karrooite (magnesium dititanate), Ge substituting for Mg, 1-in-6 replacement | DFT-PBEsol | substitutional energy: 4.48 eV
NbHfO4 [P-42_1m], F substituting for O (next to 2 Hf and 1 Nb), 1-in-16 replacement | hybrid DFT (HSE06) (remark: doubtful: the run may have ended in a false, metastable or unconverged electronic or spin state) | substitutional energy: 0.09 eV
Cu2PS4 [I-42m], Sb substituting for P, 1 in 8 | hybrid DFT (HSE06) (remark: doubtful: it relaxed to a cell whose proportions differ from the given one's by over 8%) | substitutional energy: 1.23 eV
Ca4IrO6 [R-3c], Ag substituting for Ir, 1 in 4 | DFT (r2SCAN) | substitutional energy: 2.95 eV
Sc8As3PSe4 [R-3m], B substituting for Se (site 1 of 2), 1-in-8 replacement | DFT (r2SCAN) | substitutional energy: 3.28 eV
CuAg [R-3m], Ir substituting for Cu, 1-in-16 replacement | BEEF-vdW (remark: doubtful: it includes the strain energy of another functional's geometry) | substitutional energy: 0.65 eV
Mg9Si5 [P6_3/m], Ru substituting for Si (site 1 of 3), 1-in-10 replacement | DFT-PBEsol | substitutional energy: 1.88 eV
Sn2Si6C7Ge [Cm], N substituting for C (site 2 of 7), 1-in-14 replacement | DFT-PBEsol (remark: doubtful: the cell isn't fully relaxed) | substitutional energy: -0.46 eV
rock-salt TiN [Fm-3m], Ni substituting for Ti, 1 in 16 | DFT-PBEsol | substitutional energy: 5.03 eV
NbAu2 [P6/mmm], Li substituting for Au, 1 in 18 | DFT-PBEsol | substitutional energy: -0.19 eV
CuH6N2Br [C2/c], Zn substituting for Cu, 1-in-4 replacement | rVV10 | substitutional energy: 1.08 eV
HfCuInSe3 [Cmcm], Pb substituting for In, 1-in-6 replacement | SevenNet-l3i5 (machine-learned potential) | substitutional energy: 0.03 eV
ordered Hf0.25Zr0.75O2 [I-42m], Nb substituting for Zr (site 2 of 2), 1-in-12 replacement | DFT-PBEsol | substitutional energy: 3.33 eV
InMg5 [C2/m], Al substituting for Mg (site 3 of 3), 1-in-45 replacement | DFT (r2SCAN) | substitutional energy: 0.21 eV
Zr2N2Te [P-3m1], Ta substituting for Zr, 1-in-12 replacement | DFT (r2SCAN) | substitutional energy: 1.97 eV
LiBC [P63/mmc], Ge substituting for B, 1 in 18 | PET-OMAD-S (machine-learned potential) | substitutional energy: 3.15 eV
Al2O3 [Pm], N substituting for O (site 8 of 9), 1 in 18 | r2SCAN+D3(BJ) | substitutional energy: 5.36 eV
Ca2CuO3 (dicalcium cuprate) [Immm], Al substituting for Cu, 1-in-5 replacement | DFT-PBEsol | substitutional energy: -3.43 eV
Ga3In3As4Sb2 [Pmm2], P substituting for Sb (next to 4 In), 1-in-4 replacement | MS-PBEl (remark: doubtful: it includes the strain energy of another functional's geometry) | substitutional energy: -0.43 eV
IrCo2Cu2Al5 [C2/m], Ga substituting for Al (next to 3 Al, 3 Co, 3 Cu and 2 Ir), 1 in 15 | hybrid DFT (HSE06) | substitutional energy: 0.47 eV
stannite SnHgCu2S4, Al substituting for Cu, 1-in-8 replacement | DFT-PBEsol | substitutional energy: -0.22 eV
W2N3 (ditungsten trinitride), C substituting for N (3-fold site) in a sheet, 1-in-21 replacement | DFT-PBEsol | substitutional energy: 2.45 eV
LiNbO3-type zinc metastannate, Zr substituting for Sn, 1-in-8 replacement | hybrid DFT (HSE06) (remark: doubtful: it includes the strain energy of another functional's geometry) | substitutional energy: -5.51 eV
4H-tin(IV) sulfide [P6_3mc], As substituting for Sn, 1-in-8 replacement | hybrid DFT (HSE06) (remark: doubtful: it includes the strain energy of another functional's geometry) | substitutional energy: 1.98 eV
Cu3KSe2 [C2/m], Mg substituting for Cu (9-fold site), 1-in-18 replacement | DFT (r2SCAN) | substitutional energy: -0.74 eV
ferroelectric orthorhombic zirconium dioxide, Y substituting for Zr, 1-in-8 replacement | WC (remark: doubtful: it includes the strain energy of another functional's geometry) | substitutional energy: 2.16 eV
Mo2CrRuN4 [P-3m1], C substituting for N (next to 3 Mo and 3 Ru), 1 in 16 | DFT (r2SCAN) | substitutional energy: -1.61 eV
Hf4RhPd3 [Pm], Ag substituting for Pd (site 2 of 3), 1 in 12 | DFT-PBEsol | substitutional energy: 1.52 eV
NiCoB [Fdd2], Fe substituting for Co, 1-in-8 replacement | PET-OMat-S (machine-learned potential) | substitutional energy: 0.26 eV
Rh3Ga5 [P-1], Pb substituting for Ga (site 3 of 5), 1 in 20 | DFT-PBEsol | substitutional energy: 1.96 eV
Cd2SrGe2 [I4/mmm], Ga substituting for Ge, 1-in-10 replacement | PET-OMAD-S (machine-learned potential) | substitutional energy: -0.23 eV
ordered Zr0.25Ti0.75Au [P4mm], Nb substituting for Zr, 1-in-4 replacement | DFT-PBEsol | substitutional energy: 0.65 eV